Computed values

Formula & Symmetry & Case & Functional & Remark & Result \\
\hline
TiSi2 & Fddd & free-standing 0.85 nm thick (001) film, with a the shortest axis and c the longest, 4 atomic layers & r2SCAN & this method missed its lab check on elements' work functions & workfunction ϕ 3.63 eV \\
reaction Mo((CH3)3CN)2(N(CH3)2)2(g) + 12 H2O(g) → Mo(s) + 12 CO(g) + 27 H2(g) + 2 N2(g) & - & - & rev-vdW-DF2 & this method missed its lab check, putting depositions too far uphill & ΔE_elec of reaction 25.87 eV; Gibbs reaction energy at 200 °C, all gases at 1 bar each 2.66 eV; Gibbs reaction energy at 300 °C, all gases at 1 bar each -0.96 eV; Gibbs reaction energy at 400 °C, all gases at 1 bar each -4.63 eV \\
the reactant complex of the gas-phase abstraction Ru(cymene)(tmm) + OH → Ru(cyclo[C(CH(CH2)(CH3))CHCHC(CH3)CHCH])(tmm) + H2O & - & doublet; cymene: p-cymene, tmm: trimethylenemethane & r²SCAN-D4//ωB97X-D3(BJ) & not checked against measurements & H − H(separated reactants) at 298 K -139.6 kJ mol⁻¹ \\
α-Al2O3 & - & Si on the Al site complexed with a vacant Al site, charge +1, spin 3/2, about C3 symmetry, nucleus: Si with 6 O at 1.77 to 1.87 Å, part of the defect, 3.8 Å from the atom with the most spin & r²SCAN on HSE06 geometries & the ground state is unsure & N↑ − N↓ in the atom's Voronoi cell -0.001 electrons \\
α-quartz SiO2 & - & S hopping between interstitial positions, path: the lowest for long-range travel along one line, charge -2 & r2SCAN & a rival form or path lies close; not checked against measurements & E_m(ΔV/V_0 = -1.5%, hydrostatic strain) 0.450 eV; E_m(ΔV/V_0 = +1.5%, hydrostatic strain) 0.426 eV; migration energy at -1% strain under uniaxial stress along [100], most favorable orientation 0.473 eV; migration energy at +1% strain under uniaxial stress along [100], most favorable orientation 0.448 eV \\
polar orthorhombic (Pca21) HfO2 with Y on 6.25% of the cation sites and compensating vacancies on 1.56% of the O sites, with the dopants filling adjacent cation planes in turn, normal to the polar phase's b axis & - & stress-free, Hf30Y2O63 cell, uniform polarization reversal with oxygen crossing the cation planes, through Pbcm & r2SCAN & the same calculation in r2SCAN+rVV10 missed its lab check; real films switch at far lower fields & forward-switching intrinsic E_c, from the steepest gradient of the energy–polarization path 19.0 MV/cm; intrinsic switching field from the maximum slope of the energy path, backward 19.0 MV/cm \\
the gas-phase dissociation IrMeCl⁻ (rearranged) → IrMe + Cl⁻ & - & - & ωB97M-V//ωB97X-D3(BJ) & not checked against measurements; unsure, as CCSD(T) disagrees; includes a large, rough spin-orbit shift; a ground state's spin is unsure & D(0 K) 2.01 eV \\
a single Rh adatom on Rh(111) with Zn in a quarter of its top layer & - & - & r²SCAN+rVV10 & not checked against measurements; the slab's magnetism may be an artefact; the added element's arrangement is assumed & surface migration energy by the hopping mechanism, easiest direction 0.338 eV \\
clean strained Si(001)-(2×1), ε_∥ = +1.5% & - & neutral Sn atom on Si's site, cell cross-section 2.44 nm² parallel to the surface & RPBE//r²SCAN+rVV10 & r2SCAN+rVV10 missed its lab check & segregation energy to the first (top) atomic layer from the 9th (negative = energetically favored) -1.02 eV; segregation energy from layer 9 to layer 2, negative if favorable -0.32 eV; segregation energy from layer 9 to layer 3 (between dimer rows), negative if favorable -0.35 eV; E(layer 4, between dimer rows) − E(layer 9) -0.24 eV; segregation energy from layer 9 to layer 4 (beneath a dimer row), negative if favorable 0.11 eV; E(layer 6) − E(layer 9) -0.01 eV \\
amorphous In-Ga-Zn oxide (In:Ga:Zn = 5:1:6) & - & O atom (bonded to 2 In and 2 Zn at 1.92 to 2.26 Å), defect-free, quenched sample 4 & r2SCAN & such values missed their lab check; a learned potential made the glass; the sign means little, as η is near 1 & C_Q (e²qQ/h) of ¹⁷O -2.00 MHz; electric field gradient asymmetry parameter 0.95 \\
α-PbO2-type TiO2 with 2 Gd for Ti and 1 O vacancy in 16 formula units & - & lowest arrangement found, stress-free & HSE06 on r²SCAN+rVV10 geometries & the same calculation in r2SCAN+rVV10 missed its lab check; the rutile cell is partly reconstructed; the rutile cell can't hold a distortion that may lower it; the α-PbO2-type cell is partly reconstructed; these methods wrongly put other TiO2 phases below rutile; the α-PbO2-type cell's phonons weren't tested & total energy with respect to the rutile phase -50.8 meV per formula unit \\
amorphous oxide of In and Zn in the atomic ratio 1:2 & - & Zn atom (neighbours O at 1.91, 1.91 and 1.95 Å; H at 1.83 Å; nearest metal In at 3.00 Å; 1.83 Å from the defect) at an O vacancy holding one H (charge +1; as H on metal; the missing O was bonded to 2 In and 2 Zn; nearest metals Zn at 1.9 Å, In at 2.1 Å, In at 2.3 Å, Zn at 2.9 Å and Zn at 3.5 Å) & r2SCAN & not checked against measurements; a learned potential made the glass; without the cell's charged background, about 0.2 eV higher per unit of positive charge; with the core hole its sign may differ & initial-state Zn 1s core-level binding energy shift relative to the Zn average in the defect-free film 0.59 eV; ΔE_B(Zn 1s, initial state) with respect to the same site in the defect-free cell 0.64 eV \\
a-InGaZnO4 (low density, 5.53 g/cc) & - & O vacancy (charge +1; the missing O was bonded to 2 In, 1 Ga and 1 Zn; nearest metals Zn at 1.7 Å, Ga at 1.9 Å, In at 2.3 Å, In at 2.7 Å and Zn at 3.8 Å) & HSE06 & not checked against measurements; a learned potential made the glass & energy with respect to the mean of the two adjacent charge states (positive means this state is never stable) 1.10 eV \\
amorphous oxide of In and Ga in the atomic ratio 1:2 & - & Ga atom (bonded to 4 O; 2.40 Å from the defect) at an O vacancy (charge +2; the missing O was bonded to 2 In and 2 Ga; nearest metals In at 2.1 Å, Ga at 2.4 Å, Ga at 2.5 Å, In at 2.5 Å and Ga at 3.6 Å) & r2SCAN & such values missed their lab check; a learned potential made the glass & ⁷¹Ga quadrupolar coupling constant C_Q 32.4 MHz; electric field gradient asymmetry parameter 0.68 \\
wurtzite AlN & P63mc & W on the Al site, charge +3, atom: N with 1 W at 1.88 Å and 3 Al at 2.02 Å, 1.9 Å from the defect & PBEsol ΔSCF on r²SCAN geometries & such values missed their lab check & N 1s core-level shift (CLS) referenced to the ideal bulk crystal 2.85 eV \\
β-Si3N4(0001) with NH2 and NH coverages of 6.0 and 6.0 nm⁻² & - & band of the scissor of NH2 bonded to Si (5 modes per cell) at the reacting site before the step N-H* + Hf(NEtMe)4 → N-Hf(NEtMe)3* + HNEtMe, cell covering 1.5 square nanometres & rev-vdW-DF2 & such values missed their lab check in r2SCAN+rVV10 & intensity-weighted ⟨ν̃_harm⟩ 1482 cm^-1 \\